DFT results

crystal; symmetry; system; method; remark; result
cubic Laves phase lanthanum dialuminide; -; -; r2SCAN+SOC; -; average DOS within approximately ±0.4 eV of the Fermi level 0.553 states/eV per atom
tetragonal NbW2Mo5; I4/mmm; -; r²SCAN; -; average DOS within approximately ±0.4 eV of the Fermi level 0.468 states/eV per atom
tetragonal Mn2IrCo2PtAl2; P-4m2; -; r²SCAN; -; "average DOS within approximately ±0.4 eV of the Fermi level 0.379 states/eV per atom; spin polarisation near the Fermi level 46.34 %; largest on-site spin moment 3.419 Bohr magnetons"
monoclinic Pt2Cu3Al4; P2/m; v_Pt^{0} defect (site 2 of 2), 36-atom simulation cell; HISS; -; average DOS within approximately ±0.4 eV of the Fermi level 0.275 states/eV per atom
tetragonal HfPt6Cu; P4/mmm; Ni_Cu defect, on 1 of 4 sublattice sites; r²SCAN; -; "average DOS within approximately ±0.4 eV of the Fermi level 0.744 states/eV per atom; spin polarisation near the Fermi level -1.27 %; largest on-site spin moment 1.204 Bohr magnetons"
tetragonal La2Pd2Bi; P4/mbm; Bi_La^{0} defect, 30-atom simulation cell; GGA-PBEsol; -; average DOS within approximately ±0.4 eV of the Fermi level 0.574 states/eV per atom
orthorhombic LaPd2GeSb; Cmme; Si_Ge defect, on 1 of 6 sublattice sites; r2SCAN+SOC; -; average DOS within approximately ±0.4 eV of the Fermi level 0.409 states/eV per atom
orthorhombic Sr2Au5Al5; Pmmm; Pd_Au defect (next to 6 Al), on 1 of 10 sublattice sites; v2-sregTM; -; average DOS within approximately ±0.4 eV of the Fermi level 0.398 states/eV per atom
rhombohedral Sc4IrCoNi2; R-3m; Hf_Sc defect (8-fold site), on 1 of 16 sublattice sites; HSE06; -; average DOS within approximately ±0.4 eV of the Fermi level 0.484 states/eV per atom
orthorhombic Ru7IrSi8; Fmmm; Ir_Si^{0} defect (next to 8 Ru), 32-atom simulation cell; mBEEF; doubtful; average DOS within approximately ±0.4 eV of the Fermi level 0.355 states/eV per atom
tetragonal SrPdAuSi2; I-4m2; -; HSE06; -; average DOS within approximately ±0.4 eV of the Fermi level 0.349 states/eV per atom
orthorhombic Mg2AuZn3; Fmmm; Au_Mg^{0} defect (next to 2 Au, 2 Mg and 10 Zn), 36-atom simulation cell; r²SCAN; -; average DOS within approximately ±0.4 eV of the Fermi level 0.270 states/eV per atom